Computed values

Task: estimate the GGA-PBEsol result for Ge2 N4 Si1 in P21/m, No. 11.
Answer: direction-averaged hole mass mh (harmonic mean) 1.317 mₑ

Task: estimate the GGA-PBEsol result for Ga5 In1 N6 in Cm, No. 8 (+2% uniaxial strain parallel to [100]).
Answer: direction-averaged hole mass mh (harmonic mean) 0.372 mₑ, strain energy per atom 3.600 meV/atom and uniaxial stress σ (positive in tension) 4.882 GPa

Q: What does r²SCAN give for S1 Se1 Zn2 in P3m1, No. 156?
A: The direction-averaged hole mass mh (harmonic mean) is 0.400 mₑ.

Q: What does GGA-PBE give for Na1 Nb1 S2 in P63/mmc, No. 194 (under biaxial strain of +3% in the (10-10) plane, other dimensions fixed)?
A: The direction-averaged hole mass mh (harmonic mean) is 0.661 mₑ, the strain energy per atom is 16.15 meV/atom and the average in-plane normal stress (+ tensile, − compressive) is 4.738 GPa.

Task: estimate the r²SCAN result for Ba1 O6 Sn1 Ti2 in Imm2, No. 44.
Answer: direction-averaged hole mass mh (harmonic mean) 0.857 mₑ

Q: What does GGA-PBE give for Al1 As4 Ga1 In2 in Pmm2, No. 25 ((100) in-plane biaxial strain of -0.8%)?
A: The direction-averaged hole mass mh (harmonic mean) is 0.086 mₑ.

Task: estimate the GFN1-xTB (tight binding) result for Al1 B6 N7 in Fmm2, No. 42.
Answer: direction-averaged hole mass mh (harmonic mean) 1.857 mₑ

Task: estimate the PBE+D4 result for Ca1 S2 in I4/mmm, No. 139.
Answer: direction-averaged hole mass mh (harmonic mean) 0.720 mₑ

Q: What does GGA-PBE give for Al5 As7 Ga1 In1 in Cm, No. 8 (+1% uniaxial strain parallel to [010])?
A: The direction-averaged hole mass mh (harmonic mean) is 0.174 mₑ, the strain energy per atom is 0.713 meV/atom and the uniaxial stress σ (positive in tension) is 0.956 GPa.

Task: estimate the LDA result for Ca1 Ga1 Ge1 H1 in P3m1, No. 156 (remark: doubtful: the gap is so narrow that the bands may be inverted).
Answer: direction-averaged hole mass mh (harmonic mean) 0.230 mₑ

Task: estimate the GGA-PBEsol result for Ge2 Hf1 O8 Zr1 in I-4, No. 82 ((001) in-plane biaxial strain of -1%) (remark: doubtful).
Answer: direction-averaged hole mass mh (harmonic mean) 1.393 mₑ

Task: estimate the GGA-PBE result for zinc-blende GaN (+2.25% uniaxial strain parallel to [001]).
Answer: direction-averaged hole mass mh (harmonic mean) 0.325 mₑ, strain energy per atom 3.092 meV/atom and uniaxial stress σ (positive in tension) 3.899 GPa
As measured, unstrained GaN (wurtzite, P63mc) has a hole mass of 0.8 m_e (approximate).